DFT results

Task: estimate the r²SCAN result for MnRhAl2 (P4/mmm).
Answer: max. atomic-sphere spin moment ms 3.15 μ_B

Q: What does r²SCAN give for Ag1 Co4 Ga5 (P4/mmm)?
A: The max. atomic-sphere spin moment ms is 0.85 μ_B.

Task: estimate the r²SCAN result for K3 O2 Pt1 (Pnnm).
Answer: max. atomic-sphere spin moment ms 0.40 μ_B and energy of the most stable non-altermagnetic spin configuration with respect to the most stable altermagnetic one -0.4 meV per magnetic atom

Q: What does r²SCAN give for Co4 Ga5 Ti1 (P4/mmm)?
A: The max. atomic-sphere spin moment ms is 0.84 μ_B.

Q: What does r²SCAN give for In1 Mn4 Zr5 (P4/mmm)?
A: The max. atomic-sphere spin moment ms is 3.76 μ_B.

Task: estimate the r²SCAN result for Mn1 Si2 Ti2 (Immm).
Answer: max. atomic-sphere spin moment ms 2.88 μ_B

Task: estimate the r2SCAN+U result for Ba2MnO3 (C2/c).
Answer: max. atomic-sphere spin moment ms 3.85 μ_B and energy of the most stable non-altermagnetic spin configuration with respect to the most stable altermagnetic one -2.7 meV per magnetic atom

Q: What does r²SCAN give for Ca1 Fe2 Si3 (Cmcm)?
A: The max. atomic-sphere spin moment ms is 1.55 μ_B.